DFT results

Crystal  Space group  System  Theory  ΔE (PBEsol) with respect to the trial's reported lower-lying structure [meV/atom]
MnO2  P2/m  compare: structure  PBEsol against the same structure  46
CaTa2O6  Pmc21  compare: structure  PBEsol against the same structure  23
rutile NbO2  -  compare: structure  PBEsol against the same structure  31
barium titanium oxide BaTiO3  #36  compare: structure  PBEsol against the same structure  39